When the reaction Ir(EtCp)(cod)* → Ir(cyclo[CCH2CH2CHCHCH2CH2CH])(EtCp)* + H* on Ir(211) precovered with 1.1 (EtCp) per nm² (1.82 nm² cell, cod: 1,5-cyclooctadiene) is calculated with optB88-vdW//rev-vdW-DF2 (remark: the same calculation in rev-vdW-DF2 missed its lab check on clean surfaces' barriers; the layer rearranges into a higher form than its reference, and a lower one may exist; an adsorbate's ring lies on the surface, and has nearly left its metal; the barrier may be far too high, as the path may not begin at the reactant's lowest pose; the search may have missed a lower arrangement of the layer), the E_TS − E_IS, with the adsorbed reactant as initial state is 0.85 eV.